DFT results

Calculations on the (11-20) surface of GaAlPSb (P3m1) (12.3 Å film) with PBEsol+D3(BJ) yield a CBM depth below vacuum of 4.06 eV.

With optB88-vdW, we obtain for the (11-20) surface of SrAlGeH (P3m1) (8.5 Å film) a CBM depth below vacuum of 3.55 eV.

With PBE, we obtain for the (11-20) surface of SnGe4Si (P3m1) (8.2 Å film, hydrogen-capped) a CBM depth below vacuum of 3.70 eV.

Calculations on a (110) slab of MgZnO2 (P4/mmm, #123) (6.4 Å thick) with PBE yield a CBM depth below vacuum of 3.43 eV.

Calculations on the (11-20) surface of HgCd2S2Se (P3m1) (6.3 Å film) with HSE06+D3(BJ) yield a CBM depth below vacuum of 3.97 eV.

Experimentally, AlAs (F-43m) has an electron affinity of 3.5 eV (300 K). With LAK, we obtain for the (110) surface of zinc-blende AlAs (F-43m) (10.1 Å film) a CBM depth below vacuum of 4.27 eV.

Calculations on a (010) slab of marcasite-type iron diphosphide (Pnnm, #58) (16.8 Å thick) with LAK (remark: doubtful) yield a CBM depth below vacuum of 5.10 eV.

Calculations on a S dopant on an O site in a sheet of H3OCl (1 out of 4) with HSE06 (remark: doubtful) yield a CBM depth below vacuum of 1.76 eV.

With HSE06, we obtain for a two-dimensional crystal of GeSb2S2Te2 (R3m, #160) (1L) (remark: doubtful) a CBM depth below vacuum of 3.68 eV.

Calculations on a two-dimensional crystal of Ga2SeS (R3m, #160) (3-layer) with r2SCAN+D3(BJ) (remark: doubtful) yield a CBM depth below vacuum of 4.34 eV.

Experiment gives ZrO2 (phase not stated) an electron affinity of 2.4 eV. With PW91, we obtain for a (100) slab of tetragonal zirconia (5.4 Å thick) a CBM depth below vacuum of 2.06 eV.

With r2SCAN, we obtain for a (11-20) slab of In3P2As (P3m1, #156) (8.4 Å thick) a CBM depth below vacuum of 3.89 eV.

With PBE+D3(BJ), we obtain for a (11-20) slab of GaAlSb2 (R3m, #160) (8.8 Å thick) a CBM depth below vacuum of 3.97 eV.

With HSE06@PBE, we obtain for a (100) slab of HZO (Pmmn, #59) (5.3 Å thick) a CBM depth below vacuum of 1.42 eV.

With PBEsol, we obtain for a (11-20) slab of Cd2AsCl (P3m1, #156) (6.6 Å thick) a CBM depth below vacuum of 4.33 eV.

With PBE+D3(BJ), we obtain for a two-dimensional crystal of Hf3ZrS8 (P2/m, #10) (2-layer) a CBM depth below vacuum of 5.27 eV.